{"compound": "amorphous InGaZnO4 with 6.9 OH per nm²", "system": "band of the O-H stretch of hydrogen-bonded OH bonded to two Zn (one mode per cell) at the reacting site after the step O-SiH2(NEt2)* + H2O → O-SiH2(OH)* + HNEt2 (earlier: SiH2(NEt2)2 binds at O-H and loses NEt2 as HNEt2), 1.2 nm² cell", "method": "GGA-PBEsol", "remark": "one small patch, and a learned potential made the glass; the product may have lower forms", "mean length of the stretching bonds [Å]": 0.987}